First-principles data

(101) surface of α-cristobalite SiO2 with an areal chlorine density of 4.9 nm⁻², reaction Cl* + SiMe3(NMe2) → NMe2* + SiMe3Cl (SiMe3(NMe2) = (dimethylamino)trimethylsilane), 1.63 nm² cell | r2SCAN+rVV10 (remark: not checked against measurements) | ΔE, separated reactants → adsorbed products -0.62 eV | reaction energy from the separated reactants to the separated products -0.37 eV | reaction energy from the separated reactants to the separated products, with the surface annealed -0.49 eV | desorption energy of the gaseous by-product 0.24 eV
an antiparallel bilayer of GaSe-type AlTe on InSe sliding from AbbA BaaB to AbbA CbbC stacking, sites lettered from the bottom, anions in capitals, strained to a common lattice | DFT-LDA (remark: not checked against measurements) | lattice constant a 3.989 angstrom | change in the electrostatic potential jump, upper minus lower vacuum 28.2 mV | 2D ferroelectric polarization (half the magnitude of the out-of-plane dipole change per area on switching) 0.125 pC/m | sliding barrier (out of AbbA CbbC stacking) 21.29 meV per unit cell | sliding barrier per area (out of AbbA CbbC stacking) 1.545 meV/Å² | sliding barrier (out of AbbA BaaB stacking) 17.70 meV per unit cell
lone Au adatom on free-standing Cairo-pentagonal monolayer PdS2 | r2SCAN+rVV10 (remark: not checked against measurements) | E^f[D^0] with fcc Au as the Au reservoir 2.32 eV
reaction TiF4* + Al* → TiF3* + AlF* on Al-terminated γ-TiAl(110) | RPBE//rev-vdW-DF2 (remark: this method puts whole depositions too far uphill; may include the slab's own magnetism) | reaction energy with each species adsorbed separately -0.15 eV
Co at the Cu(111)/Ti(0001) coincidence interface, one solute atom per 0.66 nm², matched at 4:3 surface cells, rotated by 30°, Ti strained by -0.6% and -0.6% | r²SCAN (remark: not checked against measurements; an idealized interface, with no sites tried inside the Ti; the conductor would break within itself first) | free-surface segregation energy of a solute from a substitutional site in bulk Cu to the Cu fracture surface (negative if bound) 0.01 eV
ZnInGaO4 (indium gallium zinc oxide) [R3m], selenium substitutional on oxygen (Se_O), on the 3a site with 1 Ga + 3 Zn neighbours at a mean 1.98 Å | r2SCAN with HSE06 band edges (remark: an unsure finite-size correction; a lower state may be missing; the host's gap may be too narrow) | (6+/2+) level relative to the valence band maximum 0.91 eV | (6+/2+) level's depth below the conduction band minimum 2.12 eV
gaseous ZnH(vinyl), name: hydrido(vinyl)zinc | ωB97M-V//ωB97X-D3(BJ) (remark: not checked against measurements; more diffuse functions might bind the anion more; the ion is at best metastable) | adiabatic electron affinity Eea -0.40 eV | anion vertical detachment energy 0.16 eV
RuAl (ruthenium aluminide) [Pm-3m], surface step running in the [010] direction on the (100) facet with aluminum termination, unreconstructed, one layer high, from the vicinal (201) surface with terraces 6.0 Å wide, lowest-energy edge termination in PBEsol at midway chemical potentials, whose least coordinated atom is Al with 6 neighbours, with 0.5 more Al atoms per period than the crystal and its terraces would have | GGA-PBEsol | decrease in step formation energy per step period upon structural relaxation -115 meV | number of extra broken bonds per step period relative to the terraces (3.09 Å cutoff) 6 | translational period parallel to the ledge 2.98 angstrom | height of the surface step 2.98 angstrom